Computed values

Task: estimate the r2SCAN result for an isolated Sb impurity in C49 zirconium disilicide.
Answer: heat of solution of Sb 0.78 eV, heat of solution of Sb at saturation 0.78 eV, change of volume by one atom of Sb 10.2 Å³ and excess of the heat at saturation over that from the element 0.00 eV